First-principles data

Task: estimate the r2SCAN+SOC result for CoRuSc2 [P4/mmm, No. 123].
Answer: D(E) averaged from about 0.2 eV below to about 0.2 eV above EF 0.478 states/eV per atom and mean magnitude of the group velocity on the Fermi surface 5.031 10⁵ m/s

Q: What does GGA-PBEsol give for Ta3Cu [Pm-3n]?
A: The D(E) averaged from about 0.2 eV below to about 0.2 eV above EF is 1.321 states/eV per atom.